Simulation summary

According to HSE06, on r²SCAN's cells, Ca$_{2}$NbO$_{6}$Sc [#14] has a dE_g/dP (HSE06) of 11.9 meV per GPa and a dE_g/d(ln V) (HSE06) of -1.98 eV.
According to HSE06, on r²SCAN's cells, BiNb2O6F [Imma] has a dE_g/dP (HSE06) of 16.8 meV per GPa and a HSE06 band gap volume deformation potential of -2.27 eV.
According to HSE06, on r²SCAN's cells, BiFO$_{6}$Ta$_{2}$ [#74] has a dE_g/dP (HSE06) of 23.2 meV per GPa and a HSE06 band gap volume deformation potential of -3.36 eV.
According to HSE06, on r²SCAN's cells, N$_{2}$Sr$_{2}$Zn [#139] has a dE_g/dP (HSE06) of 21.4 meV per GPa and a HSE06 band gap volume deformation potential of -1.53 eV.